Compound & Space group & System & Method & Result \\
\hline
Li2Ga & Cmcm & - & PBEsol+D3(BJ) & density of states within about 0.2 eV of the Fermi level 0.233 states/eV per atom \\
MoCoNiCu & I$\bar{4}$m2 & - & DFT (PBE) & density of states within about 0.2 eV of the Fermi level 0.820 states/eV per atom; mean Fermi velocity 2.720 10⁵ m/s \\
rock-salt lutetium monosulfide & - & - & WC & density of states within about 0.2 eV of the Fermi level 0.396 states/eV per atom; mean Fermi velocity 9.897 10⁵ m/s \\
RhPtO$_{4}$ (010) surface & Cmmm & 9.6 Å slab & DFT (PBE) & density of states within about 0.2 eV of the Fermi level 0.580 states/eV per atom \\